amorphous gallium zinc oxide with an atomic Ga:Zn ratio of 1:2, Zn atom (neighbours O at 1.93, 1.95 and 2.02 Å; H at 1.66 Å; nearest metal Zn at 2.92 Å; 1.66 Å from the defect) at an O vacancy holding one H (charge -1; as H on metal; the missing O was bonded to 1 Ga and 2 Zn; nearest metals Zn at 1.4 Å, Ga at 1.6 Å, Zn at 2.3 Å, Zn at 3.2 Å and Zn at 3.3 Å) by r2SCAN meta-GGA (remark: such values missed their lab check; a learned potential made the glass; metals trap two of the electrons, and in HSE06 such forms are almost never as stable as charge +1) => C_Q(⁶⁷Zn) -7.1 MHz, quadrupolar asymmetry 0.82
amorphous gallium zinc oxide with an atomic Ga:Zn ratio of 1:5, Zn atom (bonded to 4 O; 3.64 Å from the defect) at interstitial H (charge -1; as H on metal; nearest metals Zn at 1.6 Å, Zn at 1.7 Å, Zn at 3.1 Å, Zn at 3.5 Å and Ga at 3.5 Å) by HSE06 on r2SCAN geometries (remark: such values missed their lab check; a learned potential made the glass; usually not the lowest form at this charge; includes a lasting rearrangement of the glass) => C_Q(⁶⁷Zn) -15.9 MHz